Q: What does AM05 give for the beta-trisilicon tetranitride (0001) surface [P63/m] (film thickness 5.8 Å)?
A: The conduction band minimum below the vacuum level is 3.8 eV.
Experiment gives Si3N4 (amorphous) an electron affinity of 2 eV.

Task: estimate the r²SCAN result for the (0001) surface of corundum-type In2O3 [R-3c] (7.3 Å film).
Answer: conduction band minimum below the vacuum level 4.8 eV
In the lab, In2O3 (Ia-3) shows an electron affinity of 4.5 eV.

Q: What does GGA-PBEsol give for the Zr4CAs4 (1 0 0) surface [I4/mmm] (film thickness 4.6 Å)?
A: The conduction band minimum below the vacuum level is 3.8 eV.

Q: What does LDA give for a sheet of ordered Sb2Se1.5Te1.5 [Pm] (1 monolayer) (remark: doubtful)?
A: The conduction band minimum below the vacuum level is 4.2 eV.

Q: What does GGA-PBE give for the alpha-LiFeO2-type lithium indate (0 0 1) surface (film thickness 7.1 Å)?
A: The conduction band minimum below the vacuum level is 4.4 eV.

Task: estimate the SCAN result for the ordered Sc0.5Al0.5N (11-20) surface [R-3m] (film thickness 7.6 Å).
Answer: conduction band minimum below the vacuum level 2.8 eV

Task: estimate the RPBE result for the (11-20) surface of CuPt-ordered Ga2PAs [R3m] (6.0 Å film).
Answer: conduction band minimum below the vacuum level 4.5 eV

Q: What does HSE06@PBE give for the B3 beryllium monosulfide (1 1 0) surface (film thickness 10.3 Å)?
A: The conduction band minimum below the vacuum level is 3.2 eV.

Task: estimate the LDA result for the (11-20) surface of CsAsF6 [R-3] (7.4 Å film).
Answer: conduction band minimum below the vacuum level 3.9 eV

Task: estimate the GGA-PBE result for the AlLaH6 (11-20) surface [R-3m] (film thickness 6.4 Å).
Answer: conduction band minimum below the vacuum level 2.9 eV

Task: estimate the GGA-PBE result for a sheet of HfSSe [P3m1] (3L).
Answer: conduction band minimum below the vacuum level 5.1 eV

Q: What does GGA-PBEsol give for the wurtzite aluminium arsenide (10-10) surface (film thickness 17.4 Å)?
A: The conduction band minimum below the vacuum level is 3.9 eV.
When AlAs (F-43m) is measured, the electron affinity is 3.5 eV (approximate value).

Task: estimate the RPBE result for the In2NSb (11-20) surface [R3m] (film thickness 3.9 Å).
Answer: conduction band minimum below the vacuum level 3.5 eV

Task: estimate the rSCAN result for a sheet of Ge2BiSb3Te8 [Pm] (1 layer) (remark: doubtful).
Answer: conduction band minimum below the vacuum level 4.8 eV

Task: estimate the GGA-PBEsol result for the CuScS2 (11-20) surface [P3m1] (film thickness 9.3 Å).
Answer: conduction band minimum below the vacuum level 3.9 eV

Task: estimate the LDA result for the ordered In0.2Ga0.8As (1 0 0) surface [I-4] (film thickness 13.7 Å).
Answer: conduction band minimum below the vacuum level 4.3 eV